Simulation summary

Within r2SCAN, monoclinic Mg₄CaS₅ (No. 12) is found to have an electronic permittivity of 4.89, an ionic permittivity of 10.2, a refractive index of 2.21, a birefringence of 0.006, a reflectance below the gap of 0.142 and an electronic polarisability of 25.2 Å³ per formula unit. Within r2SCAN+U and HSE06, orthorhombic Ti₂GdO₅ (No. 55) is found to have an electronic permittivity of 4.95, an ionic permittivity of 14.6, a refractive index of 2.23, a birefringence of 0.056, a reflectance below the gap of 0.144 and an electronic polarisability of 13.0 Å³ per formula unit.